AM05 run on TiO2 (titanium oxide) in Pmn21, No. 31, in the HfO2 lattice finished: calculated Eg (direct) = 1.964 eV; vs lab value: unstrained TiO2 (anatase, I41/amd): smallest direct gap = 3.5 eV
PBEsol run on Ag2Cl6GePb in R3, No. 146 finished: calculated Eg (direct) = 2.683 eV